Simulation summary

crystal; space group; system; theory; result
Bi2FeMgO6; No. 146; Li-for-Mg substitution, 1 in 4; LDA; "density of states within about 0.4 eV of the Fermi level 0.312 states/eV per atom; spin polarisation near the Fermi level -94.34 %; net spin moment of the cell 9 μB; largest spin moment on one atom 1.860 μB"
Y3LaAs4; No. 65; neutral La on the Y site (site 1 of 2), 32-atom cell; GGA-PBEsol; density of states within about 0.4 eV of the Fermi level 0.146 states/eV per atom
Zn2Ni3La; No. 191; neutral La vacancy, 36-atom cell; GGA-PBEsol; density of states within about 0.4 eV of the Fermi level 0.519 states/eV per atom
Ir7Co; Fm-3m; -; vdW-DF-cx; "density of states within about 0.4 eV of the Fermi level 1.207 states/eV per atom; spin polarisation near the Fermi level 6.27 %; largest spin moment on one atom 0.786 μB"
TiNb2WAl12; Cmm2; -; GGA-PBEsol; density of states within about 0.4 eV of the Fermi level 0.220 states/eV per atom
RuW; No. 51; -; r²SCAN; density of states within about 0.4 eV of the Fermi level 1.014 states/eV per atom
PtCoFeMn; No. 99; Ni-for-Mn substitution (next to 1 Co, 8 Fe and 5 Mn), 8.33% Ni; GGA-PBEsol; "density of states within about 0.4 eV of the Fermi level 1.206 states/eV per atom; spin polarisation near the Fermi level -3.21 %; net spin moment of the cell 78.69 μB; largest spin moment on one atom 2.958 μB"
Ca5In; P4/mmm; neutral In interstitial, 24-atom cell; r2SCAN+rVV10; density of states within about 0.4 eV of the Fermi level 0.865 states/eV per atom
Au8Ca3Si3; No. 2; Cu-for-Au substitution (site 4 of 4), 1 in 16; HSE06; density of states within about 0.4 eV of the Fermi level 0.305 states/eV per atom
enargite-type Cu3SbS4; -; Pb-for-Sb substitution, 1 in 4; HSE06; density of states within about 0.4 eV of the Fermi level 0.240 states/eV per atom
Mo3Ru; Pm-3n; Co substituting for Ru, 25% Co; LDA; "density of states within about 0.4 eV of the Fermi level 1.141 states/eV per atom; net spin moment of the cell 0.001 μB; largest spin moment on one atom 0.000 μB"
Sc4CNO2; I4/mmm; Bi substituting for Sc (next to 1 C, 1 N and 4 O), 1 in 16; GAM; density of states within about 0.4 eV of the Fermi level 0.264 states/eV per atom